Calculated properties

With r2SCAN meta-GGA, we obtain for an atomically thin sheet of VS2 (P-3m1) (3-layer-thick film) a density of states within about 0.2 eV of the Fermi level of 0.673 states/eV per atom.

With SevenNet-l3i5 (machine-learned potential), we obtain for wurtzite SnC a highest zone-centre vibration of the computed cell of 615.1 cm⁻¹.

With HSE06@PBE, we obtain for a Te_Se center (site 4 of 4) in ordered In0.75Ga0.25Se (P3m1) (1 of 16 replaced) a calculated widest gap near the Fermi level of 0.922 eV and a calculated gap between filled and empty levels of 0.922 eV.

With GGA-PBEsol, we obtain for an Au_Cu center in CuLi2O2 (C2/m) (1 of 5 replaced) a lattice constant a of 4.729 Å, a lattice constant b of 9.202 Å, a lattice constant c of 2.950 Å, a mean distance from the doped site to its 4 nearest neighbours of 2.015 Å and a change in volume per atom of 3.027 %.